Simulation summary

[r2SCAN meta-GGA] Ba4O12Ta3Ti [No. 123]: modulus of elasticity in shear = 104 GPa, modulus of elasticity in tension = 261 GPa
[HSE06 hybrid DFT] CaCo2O4 [No. 11]: theoretical minimum direct energy gap = 4.16 eV
[the Boltzmann equation for a metal (r2SCAN, scaled by Ziman's formula, with PBEsol's spin-orbit correction)] HfTi2B6 [R-3m], spin-orbit: if heavy: resistivity due to phonon scattering at 77 K, calculated with Ziman's formula = 0.28 μΩ cm
[r2SCAN+rVV10] AlAuHg2Te4 [No. 121]: K_0 = 49 GPa
[G₀W₀@r2SCAN] (C2H6)(CH4)(HCl)2(PCl2F) [No. 1]: minimum vertical gap from one-shot GW before the excitonic correction = 8.56 eV
[r2SCAN meta-GGA] Mn4Al3Si5 [P4mm] (remark: the magnetic order is undecided): maximum on-site magnetic moment = 1.07 Bohr magnetons, volume magnetization μ_0M = 0.00 T, absolute value of the spin polarization at E_F = 0.00 %, FM stabilisation energy against the most favourable competing order = 0.0 meV per magnetic atom
[r2SCAN+rVV10] Ag2BaGeTe4(101) [No. 23] (remark: perhaps lowered by a distortion): surface energy σ = 0.5 J m⁻²
[r2SCAN meta-GGA] S4SnZn2 [No. 121]: theoretical energy gap = 2.2 eV
[r2SCAN meta-GGA] half-Heusler MgAuSn [F-43m]: net spin moment = 0.0 μB/atom
[r2SCAN meta-GGA] KNa4Ca4(AsO4)4F [I4/m]: net spin moment = 0.0 μB/atom
[PBEsol, on the structure from r2SCAN+U] Nb2NiO6 [No. 14]: electronic part of the relative permittivity from the PBEsol functional = 7.45
[r2SCAN+rVV10] CuPS(10-10) [No. 169] (remark: may be polar): surface energy σ = 0.8 J m⁻²
[r2SCAN meta-GGA] Hf3Ti2SnB8 [P-6m2]: modulus of elasticity in shear = 188 GPa, modulus of elasticity in tension = 436 GPa
[HSE06 hybrid DFT] MgOsSe4 [No. 33]: theoretical energy gap = 0.8 eV
[phonons at Γ and the response to a field (r2SCAN+rVV10)] AsAuTe [No. 15], temperature: 300, bands: hse06, carriers: holes, doping: 19: AMSET input static dielectric constant ε_0 = 32.5, ħω_po = 15 meV
[a photodiode's simulation (drift-diffusion, with HSE06's gap and AMSET on r2SCAN's bands)] Y2SbO4(AsO4) [P2/c], wavelength: 193, thickness: 1000, diameter: 30, bias: 2, gap: HSE06, bands: semilocal: photodetector bandwidth = 5.75 GHz, quantum efficiency at a wavelength of 193 nm = 100 %, η × f_3dB = 5.75 GHz, photocurrent density at saturation = 1326.5 A/cm²